First-principles data

With PBEsol, we obtain for intermetallic TaZr3Co4 (Pmmm, orthorhombic) a formation energy of -0.26 eV/atom.
Calculations on Hf8Ir4As3P (Cm, monoclinic) with r²SCAN+rVV10 (remark: doubtful: it includes the strain energy of another functional's geometry) yield a formation energy of -1.05 eV/atom.
Calculations on intermetallic Ti2Rh2In (P4/mbm, tetragonal) with vdW-DF-cx (remark: doubtful: it includes the strain energy of another functional's geometry) yield a formation energy of -0.63 eV/atom.
With r2SCAN, we obtain for Ag2CdGeSe2Te2 (P1, triclinic) (remark: doubtful: it includes the strain energy of another functional's geometry) a formation energy of -0.19 eV/atom.
With MS-PBEl, we obtain for In4SbSe3 (I4/mmm, tetragonal) (remark: doubtful: it includes the strain energy of another functional's geometry) a formation energy of -0.31 eV/atom.
Calculations on Re3S4Se2 (P3m1, trigonal) with rev-vdW-DF2 yield a formation energy of -0.28 eV/atom.
Calculations on La2Cu2AlInGa4 (Pmm2, orthorhombic) with PBEsol yield a formation energy of -0.54 eV/atom.
With MACE-MPA-0 (machine-learned potential), we obtain for Sr2SnO4 (strontium tin oxide) (P21/c, monoclinic) a formation energy of -2.46 eV/atom.
Calculations on BeHgZn3Se5 (beryllium mercury zinc selenide) (Imm2, orthorhombic) with r2SCAN yield a formation energy of -0.71 eV/atom.
With r2SCAN, we obtain for TiIr2 (I41/amd) a formation energy of -0.87 eV/atom.
Calculations on Li2ReI6 (lithium rhenium iodide) (P-31m, trigonal) with rVV10 (remark: not the ground state) yield a formation energy of -0.86 eV/atom.
Calculations on ordered CdS0.5Se0.5 (P3m1, trigonal) with PBEsol yield a formation energy of -0.59 eV/atom.
Calculations on Mo3C (molybdenum carbide) (Pnma, orthorhombic) with LDA (remark: doubtful: it includes the strain energy of another functional's geometry) yield a formation energy of -0.03 eV/atom.
With PBEsol, we obtain for CoNi4Ru2Ge4 (cobalt nickel ruthenium germanide) (P3m1, trigonal) a formation energy of -0.18 eV/atom.
With PBEsol, we obtain for Y2TaNb3Ge4 (yttrium tantalum niobium germanide) (C222, orthorhombic) a formation energy of -0.64 eV/atom.
With SCAN, we obtain for LaTi2B2 (lanthanum titanium boride) (I4/mmm, tetragonal) (remark: doubtful: it includes the strain energy of another functional's geometry) a formation energy of -0.18 eV/atom.